* aqueous cleavage of the Si-O bond of Si(OPO(OH)2)(OSiH3)2-OSiH3 (a cluster model of SiO2) by H3PO4, explicit solvation by 3 further H2O, 1 mol dm⁻³ etchant, by an associative mechanism: ωB97M-V/SMD//B3LYP-D4 (remark: this method missed its lab check) effective activation Gibbs energy at 25 °C (maximum rise above the lowest preceding minimum, reactants included) 44.9 kJ/mol, log10 of the Eyring rate constant per bond (s⁻¹) at 25 °C and 1 M etchant 4.9
* fluorinated wurtzite ZnO(10$\bar{1}$0) (F coverage 11.9 nm⁻²), F atom (bonded to 3 Zn of the surface) of reacted F2 (split into 2 × F (on Zn)), coverage = 0.75/nm2: HSE06 ΔSCF on r2SCAN+rVV10 geometries (remark: its lab check passed, but had no case like this; the surface is metastable, as it has a lower form; other products may be lower) BE(F 1s) relative to E$_{vac}$ of the surface prior to adsorption (single-line experimental calibration) 691.99 eV
* the reaction CCHCHCHCC* → CCCHCHCC* + H* on Si/Ti-terminated C54-TiSi2(131) (axes a < b < c): rev-vdW-DF2 (remark: the surface itself rearranges; a much lower path may exist) TS C···H distance (bond cleavage) 1.55 Å, ν‡ (magnitude of the imaginary frequency, fixed slab) 956 cm-1, net adsorbate charge at the transition state from Bader analysis -4.48 e, change in forward activation energy on including zero-point energy -0.21 eV
* clean (100) surface of TiN, C atom (in C2H5; bonded to 2 H and C, and to Ti of the surface; one of 2 alike) of the adsorbed product of the step ZnEt* → Zn* + Et* (earlier: ZnEt2 dissociates at its bond to Et), coverage = 0.86/nm2: RPBE ΔSCF on r2SCAN+rVV10 geometries (remark: its lab check passed, but had no case like this; the product may have lower forms) C 1s binding energy (referenced to the Fermi level, calibrated to one measured line) 283.29 eV
* Al-doped GaSb (F-43m, 5.5×10²⁰ cm⁻³, 3.12% of Ga sites substituted), periodic dopant array, charge state q = 0, cell fixed to the undoped r2SCAN+rVV10 lattice, no SOC: TASK on r2SCAN geometries (remark: the same calculation in HSE06 missed its lab check) computed dopant-induced band-gap change ΔE$_g$ between host-derived band edges 0.059 eV
* RuOF$_4$ + TiCl$_4$ → RuOClF$_3$ + TiCl$_3$F (gas-phase ligand exchange): CCSD(T)//ωB97X-D3(BJ) (remark: not checked against measurements) H(products) − H(reactants) at 298 K -61.7 kJ/mol
* a-InGaZnO$_4$ cooled at a rate of 3 × 10¹² K/s, Ga atom (bonded to 4 O; to 5 O without the defect; 2.09 Å from the defect) at an O vacancy (charge +2; the missing O was bonded to 2 Ga and 2 Zn; nearest metals Ga at 2.1 Å, Zn at 2.2 Å, Zn at 2.3 Å, Ga at 2.4 Å and In at 3.4 Å): r2SCAN (remark: such values missed their lab check; a learned potential made the glass) NQCC C_Q for Ga-71 23.5 MHz, electric field gradient asymmetry parameter 0.39
* amorphous GeSe, reaction Ge-Ge + H2S → Ge-SH + H-Ge of one molecule with one Ge-Ge bond, at one 2.6 Å bond picked for a low transition state, with the attacked Ge bonded to 2 Se and 1 Ge, and the leaving Ge to 2 Se and 2 Ge at angles of 103°, 110° and 127° to the bond: PBE0-D3(BJ) on r2SCAN+rVV10 geometries (remark: barely checked against measurements; a learned potential made the glass; other bonds change too; probably about 0.2 eV too low, to judge by coupled cluster on molecules; includes a lasting rearrangement of the glass) energy of the transition state with respect to the separated reactants (free molecule and glass) 0.76 eV
* amorphous SiO$_2$ surface with 4.1 OH groups per nm², band of the bend of CH bonded to two C and Ru (mixed with the C-C stretch of CH bonded to two C and Ru; the highest in wavenumber of 4 such; 2 modes per cell) at the reacting site before the step O-H* + O-Ru(C5H5)* → (O)2Ru* + CpH (earlier: RuCp2 binds at O-H and loses Cp as CpH), cell area 1.5 nm²: rev-vdW-DF2 (remark: such values missed their lab check in r2SCAN+rVV10; one small patch, and a learned potential made the glass) intensity-weighted mean harmonic frequency 1383 cm-1
* amorphous InGaO_x (In/Ga = 2/1), Ga atom (neighbours O at 1.83, 1.91 and 1.92 Å; H at 1.53 Å; nearest metal Ga at 3.16 Å; 1.53 Å from the defect) at an O vacancy with one H 4.1 Å away (charge -1; as H on metal; the missing O was bonded to 1 In and 2 Ga; the metals nearest to the vacant site are In at 1.6 Å, In at 1.6 Å, In at 2.9 Å, In at 3.2 Å and Ga at 3.5 Å): LAK on r2SCAN geometries (remark: such values missed their lab check; a learned potential made the glass; metals trap two of the electrons, and in HSE06 such forms are almost never as stable as charge +1) NQCC C_Q for Ga-71 -34.7 MHz, electric field gradient asymmetry parameter 0.24
* near-interface O vacancy complexed with 2 H atoms at Al$_2$O$_3$/cation-terminated In$_{0.5}$Ga$_{0.5}$As(001), 0.1 Å into the In$_{0.5}$Ga$_{0.5}$As from interface 1, its upper cation-terminated (001) face against Al$_2$O$_3$: HSE06 (remark: one site in one model) net spin moment, q = 0 0.00 μ_B
* alpha-GaN, fluorine–sulfur defect pair (F$_{\mathrm{i}}$–S$_{\mathrm{N}}$), lowest-energy configuration for each charge state: DD-r2SCAN (remark: not checked against measurements) lowest eigenvalue of the elastic dipole tensor in charge state 0 (positive for lattice expansion) 23.9 eV, second-largest principal component of the elastic dipole tensor for charge state 0 (positive if the defect expands the lattice) 25.2 eV, largest principal value of the elastic dipole tensor in charge state 0 (positive for lattice expansion) 27.2 eV